* two-Si-backed N dangling-bond trap near the Si₃N₄-on-Si(001) interface, 1.6 Å into the amorphous Si3N4 from interface 2, total charge -1, reaction: N-H → bare N + H in a nearby bond: DFT-HSE06 (remark: one path at one site in one model; the bonds that change differ from those named; the products have a lower arrangement; not checked against measurements) energy of the final state relative to the neutral passivated site alone and an electron at the conduction edge of Si 2.65 eV